crystal, space group, system, method, remark, result, measured
monoclinic FeNiS4, "P2/m, #10", -, DFT (LDA), -, compression modulus 159 GPa, -
hexagonal RbAu4In6, "P-6m2, #187", "Au_In^{0} (11-fold site), 33-atom cell, from the pure elements", PET-OMAD-S (machine-learned potential), -, formation energy 0.4 eV, -
2H-WSe2, -, "Se_i^{0}, under +2.4% of biaxial strain in the (0001) plane, 24-atom cell", optB88-vdW, doubtful, total spin moment m_s of the cell 0.206 μ_B; highest spin moment of any atom 0.089 μ_B, -
orthorhombic Ge5Si, "Imm2, #44", -, DFT-PBE, -, mean atomic volume 23 Å^3/atom, -
rhombohedral AgBiAsI, "R3m, #160", "S_As, 14.3% S", DFT-PBE, -, length of lattice vector a 4.246 Å; lattice constant c 22.26 Å; average distance from the dopant site to its 6 nearest neighbors 2.936 Å; change in average atomic volume -1.278 %, -
rhombohedral LaY2ScO6, "R3, #146", -, PW91, -, effective mass of electrons 0.99 m_0, -
tetragonal ordered PbS0.5Se0.5 (110) surface, "P4mm, #99", 12.3 Å film, DFT-r2SCAN, -, EA 3.1 eV, -
Ba3Sr2CdO6, Pmmm, -, DFT-PBEsol, -, effective mass of electrons 0.40 m_0, -
rhombohedral ScGaO3, "R32, #155", -, MACE-MPA-0+D3(BJ) (machine-learned potential), -, mean atomic volume 11 Å^3/atom, -
rhombohedral ordered Si0.5Sn0.5 (10-11) surface, "R-3m, #166", "7.1 Å film, hydrogen-capped", DFT-PBE, -, IP 4.2 eV, -
α-cristobalite SiO2, P41212, "(100) surface, 5.0 Å film", CHGNet 0.3.0+D3(BJ) (machine-learned potential), -, γ_surf 0.7 J/m^2, SiO2 (phase not stated): mean surface energy 0.307 J/m² (silica)
2H-AlP (11-20) surface, -, 5.8 Å film, DFT-PBEsol, -, γ_surf 1.0 J/m^2, -
monoclinic ordered Hf0.5Zr0.5O2 (010) surface, "P21/m, #11", 7.2 Å film, DFT-PBEsol, -, EA 2.4 eV, -
monoclinic ordered Ge0.5Si0.5O2, "P21/c, #14", -, DFT-PBE, -, length of lattice vector a 5.162 Å; unit cell dimension b 4.361 Å; lattice constant c 5.161 Å; calculated density 5.164 g/cm^3; mean distance to the closest neighbouring atom 1.795 Å; β (conventional cell) 114.3 degrees, -
Sc2GaN3, Cmc21, -, DFT-PBEsol, -, mean atomic volume 12 Å^3/atom, -
WTeSe, Pm, -, DFT (LDA), -, computed band gap E_g 0.0 eV, -
hexagonal NaSnN (11-20) surface, "P63mc, #186", 10.0 Å film, DFT-HSE06, -, computed lowest direct band-gap energy E_dir 1.318 eV, -
Mo2S3Se, P21/m, "sheet, 2 layers", rev-vdW-DF2, -, cleavage energy E_cl 0.4 J/m^2, -
HfO2, Pca21, "(100) surface, 10.5 Å film", PBE0@PBE, -, EA 2.0 eV, HfO2 (phase not stated): electron affinity 2.5 eV
orthorhombic SrHfTe6, "Amm2, #38", -, r²SCAN+D3(BJ)-ATM, -, density of states within about 0.2 eV of the Fermi energy 0.317 states/eV per atom, -
trigonal InGa2P3, "P3m1, #156", -, DFT-PBEsol, -, mean atomic volume 22 Å^3/atom, -
alpha-quartz BeF2, P3121, "(0001) surface, 10.4 Å film", PW91, doubtful: it includes the strain energy of another functional's geometry, γ_surf 0.8 J/m^2, -
trigonal Ga6N3P2As, "P3m1, #156", "Mg_Ga (site 1 of 6), 16.7% Mg", DFT-r2SCAN, -, length of lattice vector a 3.482 Å; lattice constant c 18.39 Å; average distance from the dopant site to its 4 nearest neighbors 2.461 Å; change in average atomic volume 0.842 %, -
monoclinic HfZr2TiSi4, "Pm, #6", -, DFT-PBE, -, density of states within about 0.4 eV of the Fermi energy 0.350 states/eV per atom, -
trigonal TiSiC2, "P3m1, #156", "N_C (site 6 of 6), 1 in 24", MACE-MPA-0 (machine-learned potential), -, substitution energy -2.8 eV, -
AlYO3, P3m1, "N substituting for O (next to 1 Al), 16.7% N", DFT-PBE, -, total spin moment m_s of the cell 1 μ_B; highest spin moment of any atom 0.644 μ_B, -
monoclinic Ti2Ta2NbVSi12, "C2, #5", -, PET-MAD-S 1.6 (machine-learned potential), -, polycrystalline transverse sound velocity 4.658 km/s; Debye temperature from elastic constants 634.8 K, -
B1 KH (110) surface, -, 7.9 Å film, DFT-HSE06, -, EA 0.9 eV, -
hexagonal NbWS4, "P-6m2, #187", "V_Nb^{0}, 24-atom cell", DFT-r2SCAN, -, density of states within about 0.4 eV of the Fermi energy 0.267 states/eV per atom, -
trigonal SnGeSi, "P-3m1, #164", "B_Si, 1 in 8", DFT-PBE, doubtful: it includes the strain energy of another functional's geometry, substitution energy 1.4 eV, -
ZnAsS, Pnma, "(010) surface, 3.7 Å film", DFT (LDA), -, computed lowest direct band-gap energy E_dir 0.931 eV, -
orthorhombic CoPtGeSi (010) surface, "Pmc21, #26", 6.0 Å film, DFT-PBEsol, -, density of states within about 0.2 eV of the Fermi energy 0.546 states/eV per atom, -